r2SCAN+D3(BJ) run on 1T-NbS₂, -1.5% uniaxial strain along [0001] finished: density of states within about 0.2 eV of the Fermi level = 0.604 states/eV per atom, mean Fermi velocity = 4.519 10⁵ m/s
LAK run on TiNi₂Al (space group Fm-3m, no. 225) finished: density of states within about 0.2 eV of the Fermi level = 0.831 states/eV per atom, mean Fermi velocity = 3.115 10⁵ m/s
DFT-PBEsol run on FeNiAg₂ (space group P4mm, no. 99), on the lattice of FeNiCu2 finished: density of states within about 0.2 eV of the Fermi level = 0.625 states/eV per atom, mean Fermi velocity = 3.924 10⁵ m/s, spin polarisation near the Fermi level = -39.75 %, largest spin moment on one atom = 2.276 μB, magnetocrystalline anisotropy (positive for an easy axis) = -0.035 meV/atom, magnetocrystalline anisotropy per volume (positive for an easy axis) = -0.509 MJ/m³
rMS-RPBEl run on Fe (space group Fm-3m, no. 225), +1% uniaxial strain along [111] finished: density of states within about 0.2 eV of the Fermi level = 0.975 states/eV per atom, mean Fermi velocity = 3.832 10⁵ m/s, spin polarisation near the Fermi level = -68.63 %